DFT results

- LiAu2 (space group Immm): phonons alone in PBEsol, at 300 K electron λ_mfp(300 K) 22.8 nm
- Sc2ZrReC4 (space group Immm): r2SCAN+rVV10 net magnetic moment μ 0.00 μB/atom